DFT results

compound & symmetry & system & functional & remark & result \\
\hline
(110)-oriented cubic ScIrBi surface & F$\bar{4}$3m & 9.0 Å thick film & vdW-DF3-opt1 & - & density of electronic states g(E) within roughly 0.2 eV on either side of the Fermi level 0.820 states/eV per atom \\
(110)-oriented tetragonal Ba$_4$Mg$_5$Y surface & P4/mmm & 5.8 Å thick film & HSE06 & - & density of electronic states g(E) within roughly 0.2 eV on either side of the Fermi level 0.957 states/eV per atom \\
ZrTi2SnSe8 & C2/m & sheet, 1 layer & r²SCAN & - & density of electronic states g(E) within roughly 0.2 eV on either side of the Fermi level 0.108 states/eV per atom \\
(10$\bar{1}$1)-oriented rhombohedral La$_2$Pd$_6$Al surface & R$\bar{3}$m & 9.6 Å thick film & r2SCAN-L & - & density of electronic states g(E) within roughly 0.2 eV on either side of the Fermi level 0.378 states/eV per atom \\
Ag2CuAl2 & R3m & (11-20) surface, 4.3 Å film & HSE06 & doubtful & density of electronic states g(E) within roughly 0.2 eV on either side of the Fermi level 0.406 states/eV per atom \\
(110)-oriented tetragonal V$_4$Fe$_5$Ga surface & P4/mmm & 6.0 Å thick film & r²SCAN & doubtful & density of electronic states g(E) within roughly 0.2 eV on either side of the Fermi level 0.862 states/eV per atom; degree of spin polarisation around E$_F$ -28.98 %; max. atomic spin moment m$_s$ 2.244 Bohr magnetons \\
SrAuCuGe2 & I-4m2 & - & HSE06 & - & density of electronic states g(E) within roughly 0.2 eV on either side of the Fermi level 0.266 states/eV per atom \\
RhIn2 & Fm-3m & - & optB88-vdW & - & density of electronic states g(E) within roughly 0.2 eV on either side of the Fermi level 0.519 states/eV per atom; mean Fermi velocity ⟨v$_F$⟩ 8.443 10⁵ m/s \\
YCuBC & P4/nmm & (100) surface, 3.5 Å film & LDA & doubtful & density of electronic states g(E) within roughly 0.2 eV on either side of the Fermi level 0.424 states/eV per atom \\
RhAgTe4 & P2/m & (100) surface, 20.5 Å film & r²SCAN & - & density of electronic states g(E) within roughly 0.2 eV on either side of the Fermi level 0.297 states/eV per atom \\
(001)-oriented tetragonal Fe$_4$Zn$_3$ surface & I4/mmm & 10.0 Å thick film & BEEF-vdW & - & density of electronic states g(E) within roughly 0.2 eV on either side of the Fermi level 0.730 states/eV per atom; degree of spin polarisation around E$_F$ 6.44 %; max. atomic spin moment m$_s$ 2.244 Bohr magnetons \\
(010)-oriented monoclinic MgSc$_5$Se$_6$ surface & C2/m & 17.2 Å thick film & GAM & - & density of electronic states g(E) within roughly 0.2 eV on either side of the Fermi level 0.607 states/eV per atom \\
MnCoTe2 & P-4m2 & - & rVV10+SOC & doubtful & density of electronic states g(E) within roughly 0.2 eV on either side of the Fermi level 0.828 states/eV per atom; max. atomic spin moment m$_s$ 3.021 Bohr magnetons; highest atom-resolved orbital moment m$_L$ in absolute value 0.093 Bohr magnetons \\
VW3Cr4 & P4/mmm & (110) surface, 10.5 Å film & r2SCAN+rVV10 & - & density of electronic states g(E) within roughly 0.2 eV on either side of the Fermi level 0.799 states/eV per atom \\
Fe$_2$Ge & - & thin film exposing the (10$\bar{1}$0) face, approximately 11 Å thick, with Pt on the outermost Fe sites & HSE06 & - & density of electronic states g(E) within roughly 0.2 eV on either side of the Fermi level 0.342 states/eV per atom; degree of spin polarisation around E$_F$ -8.88 %; max. atomic spin moment m$_s$ 3.133 Bohr magnetons \\
(111)-oriented fcc cobalt surface & - & 8.0 Å thick film & MVS & - & density of electronic states g(E) within roughly 0.2 eV on either side of the Fermi level 0.865 states/eV per atom; degree of spin polarisation around E$_F$ -72.89 %; max. atomic spin moment m$_s$ 1.874 Bohr magnetons \\